Computed values

- clean Au(111), ordered monolayer of the thiol C11H22S (R-SH → RS* + ½ H2, R = undec-10-enyl), molecules packed at 3.92 per nm², 2 to a cell: rev-vdW-DF2 (remark: this kind of calculation missed its lab check; without the metal adatoms that real thiolates bind; without the herringbone reconstruction) monolayer thickness (top atom of the uncoated surface to top atom of the molecules, excluding H) 11.9 Å